We ran r²SCAN on tetragonal NbFe₂Ni₉ [P4/mmm] and found that its V/N is 11 Å³ per atom.
We ran r2SCAN+rVV10 on hexagonal SrIn₂P₂ [P6₃/mmc] and found that its ΔH_f is -0.8 eV/atom.
We ran r²SCAN on BaGa3Ge [I4mm] and found that its ΔH_f is -0.5 eV/atom.
We ran r²SCAN on LiEu2 [I4/mmm] and found that its nearest-neighbour bond length d(Li–Eu) is 3.53 Å.
We ran r2SCAN+U on monoclinic Ba₄Mn₃PuO₁₂ [C2/m] and found that its Mn spin moment magnitude (with SOC) is 2.61 Bohr magnetons and its Pu spin moment magnitude (with SOC) is 3.20 Bohr magnetons.
We ran r²SCAN on Au4Zn5Al [C2/m] and found that its orbital-resolved DOS at E_F for Au 5d (eV⁻¹ per Au atom) is 0.054, its orbital-resolved DOS at E_F for Zn 3d (eV⁻¹ per Zn atom) is 0.005 and its orbital-resolved DOS at E_F for Al 3p (eV⁻¹ per Al atom) is 0.28.
We ran r2SCAN+rVV10 on tetragonal Cs₃KPo₂ [P4̄m2] and found that its electron eff. mass (ab plane) is 0.30 m_0 and its electron effective mass along c is 0.31 m_0.
When C10H14MnO9 [P-1] is calculated with r2SCAN+rVV10, the bulk modulus B_0 is 26 GPa.
When monoclinic CoSbP [P2₁/c] is calculated with r2SCAN with spin–orbit coupling, the band gap E_g including spin-orbit coupling (r2SCAN) is 0.20 eV.
When hexagonal HoIr₃B₂ [P6/mmm] is calculated with r²SCAN, the ⟨q_Bader⟩(Ho) is 1.73 e, the ⟨q_Bader⟩(Ir) is -0.61 e and the ⟨q_Bader⟩(B) is 0.05 e.
When orthorhombic RbLiLa₂O₄ [Cmcm] is calculated with r²SCAN, the oxygen 2p occupation number per atom is 4.9 and the oxygen 2p band centre (filled states only, valence band top at zero) is -1.05 eV.
We ran r2SCAN shifted to the HSE06 gap on tetragonal Sc(SO₄)Cl [P4/nmm] and found that its refractive index extrapolated to infinite wavelength is 1.72, its high-frequency dielectric constant is 2.95, its refractive index n (λ = 589 nm) is 1.74, its Δn (long-wavelength limit) is 0.093, its optical anisotropy Δn (589 nm) is 0.104 and its ν_d is 42.
We ran r²SCAN on SrCuAuGe2 [I-4m2] (remark: metallic, and in good metals electrons carry most of the heat) and found that its electronic contribution to the thermal conductivity at 300 K (Wiedemann–Franz law) is 42 W/m-K, its K/μ is 2.27, its v_l is 3.94 km s⁻¹, its transverse elastic wave velocity v_t is 2.08 km s⁻¹, its v_m is 2.32 km s⁻¹, its Debye temperature T_D is 255 K and its minimum lattice thermal conductivity κ_min is 0.61 W/m-K.
We ran r2SCAN+rVV10 on tetragonal ScSeCl [P4₂/mmc] and found that its VB1–VB2 splitting is 0.00 eV.
We ran r²SCAN on tetragonal YHfCu₄ [P4/mmm] and found that its DOS at E_F with SOC is 0.36 per eV per atom and its binding energy per atom relative to free atoms (SOC included) is 4.41 eV/atom.
We ran r²SCAN on Sc2Pd2Al [C2/c] and found that its L* value is 77, its a* value is 4, its CIELAB b* is 9 and its C* is 10.
When orthorhombic bismuth zinc oxyborate [Pba2] is calculated with r²SCAN, the effective mass of electrons along the crystallographic b axis is 0.48 m_0, the electron m* (∥ a) is 0.48 m_0 and the electron effective mass along c is 0.53 m_0.
When Ca2Pd4GaAs3 [P-4m2] is calculated with r²SCAN, the V/N is 19 Å³ per atom.
We ran r²SCAN on orthorhombic Mg₂Ni₂Sn [Immm] and found that its elastic constant C44 is 16.5 GPa, its elastic constant C55 is 36.8 GPa and its elastic constant C66 is 64.9 GPa.
When tetragonal MgPtAg₂ [P4/mmm] is calculated with r²SCAN, the imaginary part of the dielectric constant due to interband transitions at 3 eV is 9.6 and the imaginary part of the dielectric constant due to interband transitions at 5 eV is 4.4.
When rhombohedral Hf₂AsSe₂ [R3̄m] is calculated with r2SCAN+rVV10, the small-sphere absorption in water over the 400–700 nm range is 13 μm²/μm³ and the small-sphere absorption in water over the 700–1350 nm range is 7.8 μm²/μm³.
When triclinic Ba₂(O₂)F₆ [P1̄] is calculated with r²SCAN, the V/N is 17 Å³ per atom.
We ran r²SCAN on cubic TiVRuSn [F4̄3m] and found that its V spin moment magnitude (with SOC) is 2.37 Bohr magnetons and its total spin moment (SOC included) is 2.99 μB per formula unit.
We ran r²SCAN on orthorhombic ScAg₂Au [Pmmn] and found that its nearest-neighbour bond length d(Sc–Au) is 2.83 Å and its shortest Ag–Ag bond length is 2.85 Å.
We ran r²SCAN on triclinic Na₄ZnP₆O₁₈·6H₂O [P1̄] and found that its electron effective mass at 3° from [110] is 0.52 m_0, its electron effective mass at 17° from [11̄0] is 0.53 m_0 and its electron effective mass at 14° from the normal to the ab plane is 0.55 m_0.
When rhombohedral Ba₄Mn₃ScO₁₂ [R3̄m] is calculated with r2SCAN+U, the average volume of barium atoms by Bader partitioning is 21.8 Å^3, the average volume of manganese atoms by Bader partitioning is 6.5 Å^3, the average volume of scandium atoms by Bader partitioning is 8.2 Å^3 and the average volume of oxygen atoms by Bader partitioning is 12.6 Å^3.
When cubic Fr₂TlBiI₆ [Fm3̄m] is calculated with r2SCAN+rVV10, the V/N is 50 Å³ per atom.
When tetragonal K₂AgNiBr₆ [I4/m] is calculated with r2SCAN+U+rVV10, the calculated VBM–CBM gap is 0.0 eV.
We ran r²SCAN on monoclinic Ag₃Au₇Sn₂ [P2/m] and found that its small-sphere absorption in water over the 400–700 nm range is 24 μm²/μm³ and its small-sphere absorption in water over the 700–1350 nm range is 1.9 μm²/μm³.
When monoclinic VTe₃ [P2₁/m] is calculated with r2SCAN+rVV10, the ρλ along the worst axis is 133 ×10⁻¹⁶ Ω m².
We ran r²SCAN on hexagonal LaPtCu [P6̄m2] and found that its lanthanum 5d occupation number per atom is 2.1, its occupied La 5d band centre relative to E_F is -2.95 eV, its lanthanum 4f occupation number per atom is 0.2, its occupied La 4f band centre relative to E_F is -2.46 eV, its platinum 5d occupation number per atom is 9.1 and its occupied Pt 5d band centre relative to E_F is -3.36 eV.
When monoclinic Ta₂V₃P₂ [C2/m] is calculated with r²SCAN, the elastic constant C11 is 321 GPa, the elastic constant C12 is 166 GPa, the elastic constant C13 is 197 GPa, the elastic constant C22 is 330 GPa, the elastic constant C23 is 196 GPa and the elastic constant C33 is 284 GPa.